Simulation summary

Calculations on FeAg2K3F9 [No. 12] with hybrid DFT (HSE06) yield a largest sphere-integrated Fe moment magnitude of 4.10 μ_B, a largest sphere-integrated Ag moment magnitude of 0.30 μ_B and a largest sphere-integrated F moment magnitude of 0.20 μ_B. Calculations on CrNaRb2I6 [No. 12] with hybrid DFT (HSE06) yield a largest sphere-integrated Cr moment magnitude of 3.22 μ_B. Calculations on CuAgNa2Br6 [No. 1] with hybrid DFT (HSE06) yield a largest sphere-integrated Cu moment magnitude of 0.52 μ_B, a largest sphere-integrated Ag moment magnitude of 0.24 μ_B and a largest sphere-integrated Br moment magnitude of 0.11 μ_B. With hybrid DFT (HSE06), we obtain for VCs2Cl4F2 [No. 12] a largest sphere-integrated V moment magnitude of 0.75 μ_B.